Simulation summary

- Bi3AsS2Se4 (space group No. 8): rVV10 VRH shear modulus G 20.76 GPa, Hill-averaged Young's modulus 52.22 GPa, VRH Poisson's ratio 0.258
- NiSi2P3 (space group Imm2): optPBE-vdW mean density of states in a window of roughly ±0.2 eV centred on EF 0.242 states/eV per atom
- SnGe4C (space group No. 119): HSE06 cell volume per atom 21 Å3/atom
- Cu2TlAlSe4 (space group No. 121): LDA cell volume per atom 23 Å3/atom